Relaxed structures from a DFT study of Mg on Ta's site at the 1/2⟨111⟩ 71° mixed dislocation in Ta (Im-3m)

They can include metastable forms and reference structures, such as a clean host or a free molecule. Learned potentials proposed many of the starting structures, and made any amorphous part.

The defect in the dipole's cell (MgTa413), relaxed in PBEsol with the first 225 atoms held:
414
Lattice="30.8487 0 -0.4737 1.2608 27.9065 0.4453 0 0 8.5265" pbc="T T T"
Ta 18.21 3.347 -0.18
Ta 26.488 3.178 -0.105
Ta 22.396 5.496 -0.124
Ta 30.56 5.538 -0.113
Ta 26.447 7.771 -0.126
Ta 18.468 7.927 -0.065
Ta 14.782 10.532 0.032
Ta 14.874 15.332 0.028
Ta 7.152 10.682 0.148
Ta 10.999 13.112 0.087
Ta 3.541 8.005 0.234
Ta 10.897 8.396 0.165
Ta 4.018 3.467 0.433
Ta 8.194 5.916 0.442
Ta 8.321 1.388 0.553
Ta 16.731 1.161 0.71
Ta 12.544 3.618 0.685
Ta 20.988 3.244 0.791
Ta 25.112 5.465 0.83
Ta 16.938 5.655 0.817
Ta 29.119 7.811 0.797
Ta 29.246 3.231 0.864
Ta 21.11 7.844 0.857
Ta 17.312 10.373 0.935
Ta 13.34 8.198 1.018
Ta 13.573 13.009 0.996
Ta 13.613 17.757 0.997
Ta 9.647 20.142 1.04
Ta 13.698 22.417 1.038
Ta 9.606 24.735 1.019
Ta 5.402 26.893 0.951
Ta 6.077 8.172 1.098
Ta 9.707 10.812 1.052
Ta 9.69 15.467 1.05
Ta 13.751 26.983 1.077
Ta 2.459 5.63 1.303
Ta 2.677 1.157 1.415
Ta 6.875 3.611 1.431
Ta 11.108 1.388 1.567
Ta 19.551 1.027 1.691
Ta 15.388 3.482 1.689
Ta 11.217 5.923 1.664
Ta 23.741 3.183 1.763
Ta 27.831 5.48 1.782
Ta 19.676 5.563 1.765
Ta 23.771 7.785 1.788
Ta 19.88 10.25 1.843
Ta 15.867 8.04 1.885
Ta 8.526 8.387 1.937
Ta 16.119 12.861 1.906
Ta 16.213 17.662 1.913
Ta 8.203 26.988 1.936
Ta 12.26 10.707 1.957
Ta 8.401 13.1 2.016
Ta 12.291 15.434 1.957
Ta 8.356 17.796 2.011
Ta 12.322 20.127 1.968
Ta 16.417 22.349 1.992
Ta 8.263 22.433 1.974
Ta 12.353 24.729 1.994
Ta 4.626 10.489 2.079
Ta 16.543 26.885 2.065
Ta 0.925 7.888 2.187
Ta 1.184 3.33 2.306
Ta 5.258 5.752 2.266
Ta 5.515 1.293 2.397
Ta 9.711 3.66 2.478
Ta 13.907 1.295 2.568
Ta 26.488 3.178 2.737
Ta 18.21 3.347 2.662
Ta 22.396 5.496 2.718
Ta 30.56 5.538 2.73
Ta 14.147 5.773 2.69
Ta 26.447 7.771 2.716
Ta 18.468 7.927 2.778
Ta 14.782 10.532 2.874
Ta 10.998 13.112 2.929
Ta 14.874 15.332 2.871
Ta 10.988 17.809 2.925
Ta 14.983 20.069 2.899
Ta 10.982 22.448 2.926
Ta 6.848 24.683 2.892
Ta 10.978 27.022 2.926
Ta 10.897 8.396 3.007
Ta 7.152 10.682 2.99
Ta 15.106 24.668 2.965
Ta 3.541 8.005 3.076
Ta 4.018 3.467 3.275
Ta 8.194 5.916 3.284
Ta 8.321 1.388 3.396
Ta 12.544 3.618 3.527
Ta 16.731 1.161 3.552
Ta 20.988 3.244 3.633
Ta 29.119 7.81 3.639
Ta 29.246 3.231 3.706
Ta 25.112 5.465 3.672
Ta 16.938 5.655 3.659
Ta 21.11 7.844 3.699
Ta 17.312 10.373 3.777
Ta 13.573 13.009 3.838
Ta 13.613 17.757 3.839
Ta 5.402 26.893 3.793
Ta 6.078 8.172 3.94
Ta 13.341 8.199 3.86
Ta 9.707 10.812 3.894
Ta 9.69 15.466 3.893
Ta 9.647 20.142 3.882
Ta 13.698 22.417 3.88
Ta 9.606 24.735 3.861
Ta 13.751 26.983 3.919
Ta 2.459 5.63 4.145
Ta 2.677 1.157 4.257
Ta 6.875 3.611 4.273
Ta 11.108 1.388 4.409
Ta 19.551 1.027 4.533
Ta 15.388 3.482 4.531
Ta 11.216 5.923 4.506
Ta 23.74 3.183 4.605
Ta 27.831 5.48 4.624
Ta 19.676 5.563 4.607
Ta 23.771 7.785 4.63
Ta 15.867 8.04 4.727
Ta 19.88 10.25 4.685
Ta 16.119 12.861 4.748
Ta 8.527 8.387 4.779
Ta 12.26 10.707 4.799
Ta 12.291 15.434 4.799
Ta 16.213 17.662 4.755
Ta 12.322 20.127 4.81
Ta 16.417 22.349 4.834
Ta 8.263 22.433 4.816
Ta 12.353 24.729 4.836
Ta 8.203 26.988 4.778
Ta 4.626 10.489 4.921
Ta 8.401 13.1 4.858
Ta 8.356 17.796 4.853
Ta 16.543 26.885 4.907
Ta 0.925 7.888 5.029
Ta 1.184 3.33 5.148
Ta 5.258 5.752 5.108
Ta 5.515 1.293 5.239
Ta 9.711 3.66 5.32
Ta 13.907 1.295 5.41
Ta 18.21 3.347 5.504
Ta 14.147 5.773 5.532
Ta 26.488 3.178 5.58
Ta 22.396 5.496 5.561
Ta 30.56 5.538 5.572
Ta 26.447 7.771 5.558
Ta 18.468 7.927 5.62
Ta 14.782 10.532 5.716
Ta 14.874 15.332 5.713
Ta 14.984 20.069 5.741
Ta 6.848 24.683 5.734
Ta 10.897 8.396 5.849
Ta 7.152 10.682 5.833
Ta 10.999 13.113 5.771
Ta 10.988 17.809 5.767
Ta 10.982 22.448 5.768
Ta 15.106 24.668 5.807
Ta 10.978 27.022 5.768
Ta 3.541 8.005 5.918
Ta 4.018 3.467 6.117
Ta 8.194 5.916 6.127
Ta 8.321 1.388 6.238
Ta 16.731 1.161 6.394
Ta 12.544 3.618 6.369
Ta 20.988 3.244 6.476
Ta 29.246 3.231 6.548
Ta 25.112 5.465 6.514
Ta 16.938 5.655 6.501
Ta 21.11 7.843 6.541
Ta 29.119 7.811 6.482
Ta 17.312 10.373 6.619
Ta 5.402 26.893 6.635
Ta 13.341 8.198 6.702
Ta 9.707 10.812 6.736
Ta 13.573 13.009 6.68
Ta 9.69 15.467 6.735
Ta 13.613 17.757 6.681
Ta 9.647 20.142 6.724
Ta 13.698 22.417 6.722
Ta 9.606 24.735 6.703
Ta 6.077 8.172 6.782
Ta 13.751 26.983 6.761
Ta 2.459 5.63 6.987
Ta 2.677 1.157 7.099
Ta 6.875 3.611 7.115
Ta 11.108 1.388 7.251
Ta 11.217 5.923 7.347
Ta 19.551 1.027 7.376
Ta 23.741 3.183 7.447
Ta 15.388 3.482 7.373
Ta 19.676 5.563 7.45
Ta 27.831 5.48 7.467
Ta 23.771 7.785 7.473
Ta 19.88 10.25 7.527
Ta 15.867 8.04 7.57
Ta 8.527 8.387 7.621
Ta 12.26 10.707 7.641
Ta 16.119 12.861 7.591
Ta 12.291 15.434 7.642
Ta 16.213 17.662 7.598
Ta 8.203 26.988 7.62
Ta 8.401 13.1 7.7
Ta 8.356 17.796 7.695
Ta 12.322 20.127 7.653
Ta 16.417 22.349 7.676
Ta 8.263 22.433 7.659
Ta 12.353 24.729 7.678
Ta 16.543 26.885 7.75
Ta 4.626 10.49 7.763
Ta 0.925 7.888 7.871
Ta 1.184 3.33 7.99
Ta 5.258 5.752 7.95
Ta 5.515 1.293 8.081
Ta 9.712 3.66 8.162
Ta 13.907 1.295 8.252
Ta 14.147 5.772 8.374
Ta 10.988 17.809 8.61
Ta 14.983 20.069 8.584
Ta 10.982 22.448 8.611
Ta 6.848 24.683 8.577
Ta 15.106 24.668 8.65
Ta 10.978 27.022 8.611
Ta 22.344 0.927 -0.165
Ta 30.353 10.194 -0.191
Ta 30.258 14.949 -0.197
Ta 22.48 10.155 -0.083
Ta 26.403 12.445 -0.137
Ta 22.521 14.909 -0.085
Ta 30.067 19.751 -0.123
Ta 30.69 1.019 -0.037
Ta 18.661 12.714 -0.026
Ta 7.092 15.406 0.148
Ta 19.149 22.257 0.098
Ta 3.28 12.801 0.209
Ta 23.539 24.29 0.22
Ta 19.36 26.752 0.203
Ta 27.773 26.521 0.356
Ta 27.888 21.996 0.462
Ta 25.23 19.515 0.714
Ta 25.116 0.889 0.827
Ta 25.103 10.103 0.831
Ta 29.001 12.505 0.769
Ta 25.086 14.784 0.831
Ta 28.943 17.235 0.777
Ta 21.219 12.583 0.885
Ta 17.433 15.2 0.94
Ta 21.319 17.384 0.882
Ta 17.623 19.983 0.979
Ta 5.536 22.375 1.028
Ta 1.227 24.442 0.959
Ta 5.829 12.969 1.112
Ta 5.741 17.719 1.107
Ta 21.927 22.14 1.06
Ta 17.88 24.566 1.093
Ta 2.086 10.319 1.183
Ta 1.961 15.114 1.181
Ta 1.736 19.909 1.162
Ta 22.186 26.618 1.184
Ta 26.386 24.241 1.267
Ta 30.577 26.617 1.36
Ta 30.833 22.157 1.5
Ta 27.735 10.117 1.746
Ta 27.686 14.818 1.737
Ta 31.461 17.431 1.674
Ta 27.892 0.925 1.82
Ta 23.801 12.481 1.8
Ta 19.976 15.052 1.849
Ta 23.848 17.214 1.791
Ta 27.58 19.544 1.824
Ta 20.226 19.87 1.872
Ta 4.062 24.584 1.927
Ta 4.324 20.022 2.049
Ta 0.728 12.637 2.147
Ta 4.513 15.277 2.084
Ta 24.845 21.984 2.063
Ta 20.698 24.433 2.064
Ta 24.988 26.52 2.183
Ta 29.223 24.305 2.325
Ta 22.344 0.928 2.676
Ta 30.352 10.194 2.651
Ta 26.403 12.448 2.705
Ta 30.265 14.939 2.651
Ta 26.394 17.113 2.706
Ta 22.746 19.717 2.737
Ta 30.006 19.738 2.689
Ta 30.692 1.021 2.807
Ta 22.48 10.155 2.759
Ta 18.66 12.713 2.815
Ta 22.521 14.911 2.759
Ta 18.781 17.539 2.822
Ta 2.566 26.755 2.816
Ta 2.789 22.284 2.934
Ta 19.152 22.256 2.94
Ta 7.091 15.405 2.991
Ta 6.976 20.102 2.96
Ta 19.361 26.751 3.045
Ta 3.28 12.8 3.051
Ta 3.157 17.59 3.054
Ta 23.546 24.292 3.062
Ta 27.774 26.526 3.2
Ta 27.893 22.006 3.3
Ta 28.998 12.507 3.611
Ta 28.931 17.234 3.613
Ta 25.196 19.523 3.559
Ta 25.115 0.891 3.67
Ta 25.104 10.103 3.674
Ta 21.217 12.582 3.728
Ta 25.094 14.801 3.665
Ta 21.314 17.379 3.722
Ta 17.434 15.199 3.782
Ta 17.625 19.984 3.821
Ta 1.225 24.441 3.798
Ta 5.741 17.718 3.95
Ta 21.937 22.146 3.902
Ta 5.536 22.375 3.871
Ta 17.881 24.566 3.935
Ta 2.087 10.317 4.025
Ta 5.829 12.968 3.955
Ta 1.961 15.119 4.023
Ta 1.709 19.906 4.005
Ta 22.188 26.616 4.027
Ta 26.38 24.252 4.11
Ta 30.579 26.618 4.204
Ta 30.831 22.15 4.345
Ta 31.453 17.428 4.526
Ta 27.736 10.118 4.587
Ta 23.799 12.481 4.641
Ta 27.694 14.817 4.584
Ta 23.838 17.216 4.638
Ta 27.891 0.925 4.663
Ta 19.977 15.053 4.691
Ta 27.536 19.54 4.675
Ta 20.231 19.87 4.72
Ta 4.058 24.583 4.768
Ta 4.514 15.277 4.925
Ta 4.318 20.024 4.889
Ta 24.87 21.992 4.919
Ta 20.697 24.435 4.906
Ta 0.728 12.637 4.989
Ta 24.987 26.524 5.026
Ta 29.215 24.299 5.165
Ta 22.343 0.929 5.52
Ta 30.353 10.193 5.494
Ta 26.4 12.446 5.548
Ta 30.268 14.928 5.483
Ta 26.375 17.107 5.547
Ta 30 19.745 5.544
Ta 30.69 1.019 5.648
Ta 22.481 10.157 5.601
Ta 22.522 14.907 5.601
Ta 22.751 19.718 5.584
Ta 18.661 12.713 5.658
Ta 18.784 17.54 5.665
Ta 2.565 26.756 5.659
Ta 7.092 15.407 5.832
Ta 6.973 20.102 5.803
Ta 2.79 22.281 5.773
Ta 19.152 22.255 5.781
Ta 3.28 12.8 5.894
Ta 3.154 17.594 5.892
Ta 23.541 24.296 5.903
Ta 19.36 26.753 5.887
Ta 27.771 26.525 6.044
Ta 27.883 21.998 6.129
Ta 28.952 17.205 6.442
Ta 25.201 19.541 6.406
Ta 25.115 0.889 6.512
Ta 25.105 10.103 6.516
Ta 28.999 12.505 6.453
Ta 25.095 14.804 6.513
Ta 21.218 12.583 6.569
Ta 17.433 15.199 6.624
Ta 21.316 17.38 6.569
Ta 1.224 24.438 6.642
Ta 17.622 19.982 6.663
Ta 21.926 22.144 6.744
Ta 5.536 22.376 6.712
Ta 5.828 12.97 6.796
Ta 5.739 17.718 6.791
Ta 1.702 19.908 6.846
Ta 17.881 24.566 6.777
Ta 2.086 10.318 6.867
Ta 1.964 15.116 6.867
Ta 26.378 24.237 6.942
Ta 22.186 26.619 6.869
Ta 30.574 26.612 7.046
Ta 30.821 22.145 7.185
Ta 27.736 10.117 7.43
Ta 27.688 14.803 7.426
Ta 31.459 17.432 7.367
Ta 27.891 0.923 7.505
Ta 23.8 12.481 7.481
Ta 19.975 15.053 7.533
Ta 23.851 17.221 7.478
Mg 27.603 19.482 7.507
Ta 20.224 19.873 7.562
Ta 4.059 24.583 7.611
Ta 4.326 20.026 7.727
Ta 20.697 24.435 7.747
Ta 0.728 12.638 7.835
Ta 4.515 15.276 7.768
Ta 24.82 22.001 7.758
Ta 24.988 26.518 7.867
Ta 29.207 24.286 8.011
Ta 26.385 17.076 8.401
Ta 22.771 19.719 8.424
Ta 18.784 17.539 8.506
Ta 2.565 26.754 8.5
Ta 6.978 20.102 8.645
Ta 2.796 22.289 8.614
Ta 3.16 17.588 8.732

The defect in the dipole's cell (MgTa413), relaxed in PBEsol with the first 231 atoms held:
414
Lattice="30.8487 0 -0.4737 1.2608 27.9065 0.4453 0 0 8.5265" pbc="T T T"
Ta 14.874 15.332 0.028
Ta 7.152 10.682 0.148
Ta 10.999 13.112 0.087
Ta 7.092 15.407 0.147
Ta 19.155 22.257 0.098
Ta 10.897 8.396 0.165
Ta 3.28 12.8 0.208
Ta 23.549 24.294 0.231
Ta 4.018 3.467 0.433
Ta 8.194 5.916 0.442
Ta 27.9 21.998 0.473
Ta 8.321 1.388 0.553
Ta 12.544 3.618 0.685
Ta 25.194 19.517 0.75
Ta 13.573 13.009 0.996
Ta 13.613 17.757 0.997
Ta 17.624 19.985 0.979
Ta 9.647 20.142 1.04
Ta 5.534 22.376 1.026
Ta 13.698 22.417 1.038
Ta 1.227 24.447 0.955
Ta 9.606 24.735 1.019
Ta 5.402 26.893 0.951
Ta 6.077 8.172 1.098
Ta 9.707 10.812 1.052
Ta 5.829 12.969 1.112
Ta 9.69 15.467 1.05
Ta 5.74 17.719 1.105
Ta 21.946 22.139 1.067
Ta 17.883 24.565 1.094
Ta 13.751 26.983 1.077
Ta 1.963 15.114 1.179
Ta 1.703 19.909 1.154
Ta 26.382 24.253 1.28
Ta 2.677 1.157 1.415
Ta 6.875 3.611 1.431
Ta 30.835 22.162 1.491
Ta 11.108 1.388 1.567
Ta 11.217 5.923 1.664
Ta 31.465 17.425 1.678
Ta 27.564 19.526 1.82
Ta 8.526 8.387 1.937
Ta 16.213 17.662 1.913
Ta 20.225 19.872 1.871
Ta 4.061 24.584 1.924
Ta 8.203 26.988 1.936
Ta 12.26 10.707 1.957
Ta 8.401 13.1 2.016
Ta 12.291 15.434 1.957
Ta 8.356 17.796 2.011
Ta 4.319 20.026 2.043
Ta 12.322 20.127 1.968
Ta 16.417 22.349 1.992
Ta 8.263 22.433 1.974
Ta 12.353 24.729 1.994
Ta 4.626 10.489 2.079
Ta 4.515 15.278 2.082
Ta 24.877 21.99 2.094
Ta 20.705 24.43 2.068
Ta 16.543 26.885 2.065
Ta 5.258 5.752 2.266
Ta 29.218 24.302 2.327
Ta 5.515 1.293 2.397
Ta 9.711 3.66 2.478
Ta 13.907 1.295 2.568
Ta 22.75 19.713 2.738
Ta 30.013 19.743 2.659
Ta 2.568 26.757 2.815
Ta 10.998 13.112 2.929
Ta 14.874 15.332 2.871
Ta 10.988 17.809 2.925
Ta 14.983 20.069 2.899
Ta 2.786 22.284 2.927
Ta 19.155 22.257 2.94
Ta 10.982 22.448 2.926
Ta 6.848 24.683 2.892
Ta 10.978 27.022 2.926
Ta 10.897 8.396 3.007
Ta 7.152 10.682 2.99
Ta 7.092 15.407 2.989
Ta 3.157 17.596 3.046
Ta 6.974 20.103 2.959
Ta 15.106 24.668 2.965
Ta 3.28 12.8 3.051
Ta 23.549 24.294 3.073
Ta 4.018 3.467 3.275
Ta 8.194 5.916 3.284
Ta 27.9 21.998 3.315
Ta 8.321 1.388 3.396
Ta 12.544 3.618 3.527
Ta 25.193 19.517 3.592
Ta 13.573 13.009 3.838
Ta 13.613 17.757 3.839
Ta 17.624 19.985 3.821
Ta 1.227 24.447 3.798
Ta 5.402 26.893 3.793
Ta 6.078 8.172 3.94
Ta 9.707 10.812 3.894
Ta 9.69 15.466 3.893
Ta 5.74 17.719 3.947
Ta 9.647 20.142 3.882
Ta 21.946 22.139 3.909
Ta 5.534 22.376 3.869
Ta 13.698 22.417 3.88
Ta 17.883 24.565 3.937
Ta 9.606 24.735 3.861
Ta 13.751 26.983 3.919
Ta 5.829 12.969 3.954
Ta 1.963 15.114 4.021
Ta 1.703 19.909 3.996
Ta 26.382 24.253 4.122
Ta 2.677 1.157 4.257
Ta 6.875 3.611 4.273
Ta 30.835 22.162 4.333
Ta 11.108 1.388 4.409
Ta 11.216 5.923 4.506
Ta 31.465 17.425 4.52
Ta 27.564 19.526 4.662
Ta 20.225 19.872 4.714
Ta 8.527 8.387 4.779
Ta 12.26 10.707 4.799
Ta 12.291 15.434 4.799
Ta 16.213 17.662 4.755
Ta 12.322 20.127 4.81
Ta 16.417 22.349 4.834
Ta 8.263 22.433 4.816
Ta 4.061 24.584 4.767
Ta 12.353 24.729 4.836
Ta 8.203 26.988 4.778
Ta 4.626 10.489 4.921
Ta 8.401 13.1 4.858
Ta 4.515 15.278 4.924
Ta 8.356 17.796 4.853
Ta 4.319 20.026 4.885
Ta 24.877 21.99 4.937
Ta 20.705 24.43 4.911
Ta 16.543 26.885 4.907
Ta 5.258 5.752 5.108
Ta 5.515 1.293 5.239
Ta 29.218 24.302 5.169
Ta 9.711 3.66 5.32
Ta 13.907 1.295 5.41
Ta 30.013 19.743 5.501
Ta 22.75 19.713 5.581
Ta 14.874 15.332 5.713
Ta 14.984 20.069 5.741
Ta 6.848 24.683 5.734
Ta 2.568 26.757 5.657
Ta 10.897 8.396 5.849
Ta 7.152 10.682 5.833
Ta 10.999 13.113 5.771
Ta 7.092 15.407 5.831
Ta 10.988 17.809 5.767
Ta 6.974 20.103 5.801
Ta 2.786 22.284 5.769
Ta 19.155 22.257 5.782
Ta 10.982 22.448 5.768
Ta 15.106 24.668 5.807
Ta 10.978 27.022 5.768
Ta 3.28 12.8 5.893
Ta 3.157 17.596 5.889
Ta 23.549 24.295 5.915
Ta 4.018 3.467 6.117
Ta 8.194 5.916 6.127
Ta 8.321 1.388 6.238
Ta 27.899 21.998 6.158
Ta 12.544 3.618 6.369
Ta 25.194 19.517 6.434
Ta 1.227 24.447 6.64
Ta 5.402 26.893 6.635
Ta 9.707 10.812 6.736
Ta 13.573 13.009 6.68
Ta 9.69 15.467 6.735
Ta 13.613 17.757 6.681
Ta 17.624 19.985 6.663
Ta 9.647 20.142 6.724
Ta 5.534 22.376 6.711
Ta 13.698 22.417 6.722
Ta 9.606 24.735 6.703
Ta 6.077 8.172 6.782
Ta 5.829 12.969 6.796
Ta 5.74 17.719 6.789
Ta 1.703 19.909 6.838
Ta 21.946 22.139 6.751
Ta 17.883 24.565 6.779
Ta 13.751 26.983 6.761
Ta 1.963 15.114 6.864
Ta 26.382 24.253 6.964
Ta 2.677 1.157 7.099
Ta 6.875 3.611 7.115
Ta 30.835 22.162 7.175
Ta 11.108 1.388 7.251
Ta 11.217 5.923 7.347
Ta 31.465 17.425 7.362
Ta 27.564 19.526 7.504
Ta 8.527 8.387 7.621
Ta 12.26 10.707 7.641
Ta 12.291 15.434 7.642
Ta 16.213 17.662 7.598
Ta 20.225 19.872 7.555
Ta 4.061 24.584 7.609
Ta 8.203 26.988 7.62
Ta 8.401 13.1 7.7
Ta 8.356 17.796 7.695
Ta 4.319 20.026 7.727
Ta 12.322 20.127 7.653
Ta 16.417 22.349 7.676
Ta 8.263 22.433 7.659
Ta 12.353 24.729 7.678
Ta 16.543 26.885 7.75
Ta 4.626 10.49 7.763
Ta 4.515 15.278 7.767
Ta 24.877 21.99 7.778
Ta 20.705 24.43 7.752
Ta 5.258 5.752 7.95
Ta 29.218 24.303 8.01
Ta 5.515 1.293 8.081
Ta 9.712 3.66 8.162
Ta 13.907 1.295 8.252
Ta 30.014 19.743 8.343
Ta 22.751 19.713 8.422
Ta 2.568 26.757 8.5
Ta 10.988 17.809 8.61
Ta 6.974 20.103 8.643
Ta 14.983 20.069 8.584
Ta 2.786 22.284 8.612
Ta 10.982 22.448 8.611
Ta 6.848 24.683 8.577
Ta 15.106 24.668 8.65
Ta 10.978 27.022 8.611
Ta 3.157 17.596 8.731
Ta 22.346 0.93 -0.161
Ta 18.21 3.351 -0.177
Ta 30.351 10.197 -0.191
Ta 30.264 14.944 -0.2
Ta 26.491 3.171 -0.102
Ta 22.398 5.501 -0.116
Ta 30.554 5.537 -0.112
Ta 26.441 7.774 -0.122
Ta 18.463 7.93 -0.06
Ta 22.482 10.155 -0.073
Ta 26.404 12.455 -0.136
Ta 22.521 14.903 -0.082
Ta 30.692 1.021 -0.037
Ta 14.78 10.532 0.032
Ta 18.66 12.708 -0.023
Ta 3.541 8.005 0.233
Ta 19.361 26.749 0.204
Ta 27.772 26.524 0.36
Ta 16.73 1.161 0.711
Ta 25.111 0.893 0.829
Ta 20.984 3.238 0.791
Ta 25.11 5.47 0.821
Ta 16.943 5.655 0.818
Ta 29.125 7.811 0.795
Ta 25.103 10.102 0.821
Ta 28.999 12.501 0.765
Ta 25.092 14.8 0.827
Ta 28.941 17.231 0.765
Ta 29.245 3.234 0.863
Ta 21.116 7.847 0.854
Ta 17.314 10.375 0.936
Ta 21.216 12.59 0.887
Ta 17.431 15.199 0.942
Ta 21.31 17.38 0.883
Ta 13.339 8.198 1.019
Ta 2.088 10.319 1.184
Ta 22.186 26.615 1.191
Ta 2.459 5.63 1.303
Ta 30.579 26.619 1.36
Ta 19.552 1.028 1.694
Ta 15.39 3.482 1.689
Ta 27.731 10.117 1.748
Ta 27.691 14.811 1.738
Ta 27.89 0.925 1.818
Ta 23.742 3.19 1.769
Ta 27.824 5.481 1.787
Ta 19.679 5.57 1.772
Ta 23.772 7.788 1.756
Ta 23.804 12.475 1.804
Ta 23.832 17.204 1.798
Ta 15.866 8.041 1.883
Ta 19.887 10.248 1.851
Ta 16.118 12.86 1.907
Ta 19.972 15.052 1.852
Ta 0.728 12.635 2.146
Ta 0.925 7.889 2.188
Ta 24.985 26.523 2.19
Ta 1.184 3.33 2.305
Ta 30.264 14.945 2.644
Ta 22.343 0.928 2.681
Ta 26.497 3.164 2.731
Ta 18.21 3.348 2.664
Ta 22.395 5.49 2.72
Ta 30.56 5.538 2.73
Ta 14.146 5.773 2.691
Ta 26.455 7.776 2.716
Ta 30.354 10.195 2.65
Ta 26.41 12.464 2.697
Ta 26.387 17.102 2.704
Ta 30.693 1.019 2.805
Ta 18.452 7.931 2.773
Ta 22.477 10.16 2.762
Ta 18.659 12.714 2.819
Ta 22.518 14.905 2.761
Ta 18.78 17.538 2.822
Ta 14.78 10.531 2.874
Ta 19.363 26.752 3.047
Ta 3.539 8.005 3.076
Ta 27.773 26.524 3.203
Ta 16.73 1.161 3.553
Ta 20.993 3.251 3.641
Ta 25.143 5.42 3.648
Ta 29.112 7.811 3.645
Ta 25.13 10.152 3.648
Ta 29.005 12.505 3.609
Ta 28.941 17.232 3.607
Ta 25.112 0.887 3.673
Ta 29.249 3.231 3.706
Ta 16.939 5.653 3.662
Ta 21.053 7.844 3.679
Ta 21.221 12.578 3.734
Ta 25.093 14.804 3.669
Ta 21.31 17.38 3.726
Ta 17.308 10.378 3.781
Ta 17.431 15.199 3.784
Ta 13.339 8.198 3.86
Ta 2.087 10.32 4.025
Ta 22.186 26.617 4.032
Ta 2.459 5.63 4.145
Ta 30.579 26.62 4.202
Ta 19.551 1.026 4.531
Ta 15.388 3.482 4.532
Ta 23.74 3.186 4.606
Ta 27.834 5.478 4.624
Ta 19.674 5.564 4.609
Mg 23.775 7.79 4.635
Ta 27.735 10.118 4.586
Ta 23.802 12.487 4.64
Ta 27.692 14.812 4.584
Ta 23.832 17.206 4.641
Ta 27.89 0.925 4.666
Ta 15.867 8.04 4.732
Ta 19.88 10.252 4.686
Ta 16.116 12.863 4.75
Ta 19.974 15.048 4.691
Ta 0.925 7.888 5.026
Ta 0.73 12.637 4.989
Ta 24.985 26.523 5.032
Ta 1.185 3.329 5.147
Ta 22.346 0.924 5.522
Ta 18.208 3.348 5.505
Ta 14.147 5.774 5.533
Ta 30.355 10.199 5.491
Ta 26.399 12.442 5.541
Ta 30.264 14.945 5.485
Ta 26.386 17.102 5.546
Ta 30.693 1.02 5.647
Ta 26.483 3.185 5.574
Ta 22.362 5.448 5.587
Ta 30.559 5.534 5.57
Ta 26.507 7.769 5.579
Ta 18.477 7.929 5.616
Ta 22.457 10.203 5.625
Ta 22.521 14.906 5.602
Ta 14.781 10.533 5.717
Ta 18.655 12.711 5.658
Ta 18.78 17.539 5.664
Ta 3.542 8.005 5.919
Ta 19.361 26.75 5.89
Ta 27.772 26.525 6.045
Ta 16.73 1.16 6.396
Ta 29 12.507 6.449
Ta 28.94 17.23 6.449
Ta 25.115 0.891 6.514
Ta 20.978 3.229 6.484
Ta 29.246 3.23 6.548
Ta 25.112 5.46 6.513
Ta 16.938 5.656 6.502
Ta 21.103 7.848 6.542
Ta 29.136 7.812 6.488
Ta 25.107 10.108 6.511
Ta 25.094 14.803 6.511
Ta 17.31 10.374 6.622
Ta 21.211 12.599 6.578
Ta 17.431 15.2 6.625
Ta 21.309 17.38 6.567
Ta 13.342 8.199 6.702
Ta 2.088 10.318 6.868
Ta 22.185 26.617 6.875
Ta 2.46 5.63 6.987
Ta 30.577 26.622 7.044
Ta 19.551 1.027 7.379
Ta 23.739 3.19 7.442
Ta 15.389 3.482 7.374
Ta 19.681 5.566 7.446
Ta 27.729 10.116 7.423
Ta 27.691 14.814 7.422
Ta 27.89 0.926 7.504
Ta 27.826 5.485 7.462
Ta 23.772 7.787 7.51
Ta 19.884 10.251 7.525
Ta 23.799 12.476 7.479
Ta 19.973 15.048 7.536
Ta 23.832 17.205 7.484
Ta 15.867 8.042 7.569
Ta 16.118 12.862 7.593
Ta 0.728 12.635 7.831
Ta 0.924 7.888 7.874
Ta 24.985 26.524 7.875
Ta 1.184 3.33 7.99
Ta 14.147 5.773 8.375
Ta 26.387 17.101 8.388
Ta 18.779 17.539 8.506
